Calculated properties

At the LDA level, Hf4InB2P in P-6m2 shows a calculated energy band gap of 0.0 eV.
According to PBE0, the lutetium yttrium gallium nitride Lu2Y2GaN5 in #166 (lattice fixed to that of Lu2In2GaN5) has a calculated energy band gap of 1.9 eV.
At the HSE06 level, intermetallic LuZrCu2Ga2 in #187 shows a calculated energy band gap of 0.0 eV.
According to r2SCAN, the magnesium actinium oxide MgAc2O4 in #139 has a calculated energy band gap of 3.0 eV.
According to PBEsol+D3(BJ), the zinc cadmium tin oxide ZnCdSn3O8 in #8 has a calculated energy band gap of 1.1 eV.
According to r2SCAN, the lead cadmium selenide Pb3CdSe4 in #12 (-2.25% equibiaxial strain in (010)) has a calculated energy band gap of 1.0 eV.
At the r2SCAN level, GeSi3C6 in #8 (at a pressure of 5 GPa) shows a calculated energy band gap of 0.0 eV.
At the rVV10 level, Ga3TeSe2 in Cm (+1% biaxial strain in the (001) plane) shows a calculated energy band gap of 0.2 eV.
At the r2SCAN level, Co2SbAsS2 in P21 (+1% uniaxial strain along [001]) shows a calculated energy band gap of 0.7 eV.
According to HSE06, Rb2LiAlF6 in Fm-3m has a calculated energy band gap of 9.8 eV.
Experiment gives unstrained Ag2CO3 (monoclinic, P21/m) a band gap of 2.5 eV. According to HSE06, Ag2CO3 in P21/m (-1.5% biaxial strain in the (010) plane) (remark: doubtful: it relaxed to a cell whose proportions differ from the given one's by over 8%) has a calculated energy band gap of 2.0 eV.
According to DSH, the cadmium zinc sulfide CdZnS2 in #115 has a calculated energy band gap of 3.0 eV.